Simulation summary

When In6P3BiSb2 (space group P3m1, #156) is calculated with PET-MAD-S 1.6 (machine-learned potential), the wavenumber of the lowest-lying optical phonon at the Brillouin zone centre (negative if imaginary) is 23.55 cm-1. We ran r2SCAN+D3(BJ) on C20H20S2 (space group P-1, #2) (pressurized to 2 GPa) and found that its wavenumber of the lowest-lying optical phonon at the Brillouin zone centre (negative if imaginary) is 62.14 cm-1. We ran PET-OMat-S (machine-learned potential) on Hf5In2N3 (space group R-3m, #166) and found that its wavenumber of the lowest-lying optical phonon at the Brillouin zone centre (negative if imaginary) is 42.74 cm-1. When AcFeO6I (space group P312, #149) is calculated with SevenNet-0 (machine-learned potential), the wavenumber of the lowest-lying optical phonon at the Brillouin zone centre (negative if imaginary) is 67.57 cm-1. We ran r2SCAN+D3(BJ) on CH3N3O2S (space group P-1, #2) (pressurized to 0.5 GPa) and found that its wavenumber of the lowest-lying optical phonon at the Brillouin zone centre (negative if imaginary) is 51.73 cm-1. When Ca6Sc2O (space group Fm-3m, #225) is calculated with SevenNet-l3i5 (machine-learned potential), the wavenumber of the lowest-lying optical phonon at the Brillouin zone centre (negative if imaginary) is 74.68 cm-1. When CaTiN2O8 (space group C2/m) is calculated with MACE-MPA-0 (machine-learned potential), the wavenumber of the lowest-lying optical phonon at the Brillouin zone centre (negative if imaginary) is -113.0 cm-1. We ran HSE06 on Pd3Se4 (space group Fd-3m) and found that its wavenumber of the lowest-lying optical phonon at the Brillouin zone centre (negative if imaginary) is 85.68 cm-1. When C30H36Br2N2O4 (space group P-1, #2) is calculated with PET-OMAD-S+D3(BJ) (machine-learned potential), the wavenumber of the lowest-lying optical phonon at the Brillouin zone centre (negative if imaginary) is 31.36 cm-1. When MgLuAg2 (space group P4/mmm, #123) is calculated with PET-OMat-S (machine-learned potential), the wavenumber of the lowest-lying optical phonon at the Brillouin zone centre (negative if imaginary) is 83.74 cm-1. We ran GGA-PBEsol on Si4Ge3Sn (space group Pmm2) and found that its wavenumber of the lowest-lying optical phonon at the Brillouin zone centre (negative if imaginary) is 66.01 cm-1. When In3B2As2Sb3 (space group Cm, #8) is calculated with PET-OMAD-S (machine-learned potential), the wavenumber of the lowest-lying optical phonon at the Brillouin zone centre (negative if imaginary) is 38.07 cm-1. When Na2MgH4 (space group I4/mmm, #139) is calculated with MACE-MPA-0 (machine-learned potential), the wavenumber of the lowest-lying optical phonon at the Brillouin zone centre (negative if imaginary) is 91.71 cm-1. We ran CHGNet 0.3.0+D3(BJ) (machine-learned potential) on GaAsO4 (space group C2/m, #12) (remark: doubtful: it relaxed to a cell whose proportions differ from the given one's by over 8%) and found that its wavenumber of the lowest-lying optical phonon at the Brillouin zone centre (negative if imaginary) is 83.23 cm-1. When MgTlAlTe4 (space group I-4, #82) is calculated with LDA, the wavenumber of the lowest-lying optical phonon at the Brillouin zone centre (negative if imaginary) is 45.27 cm-1. When Mo3Al4 (space group I4/mmm, #139) is calculated with GGA-PBEsol, the wavenumber of the lowest-lying optical phonon at the Brillouin zone centre (negative if imaginary) is 113.6 cm-1.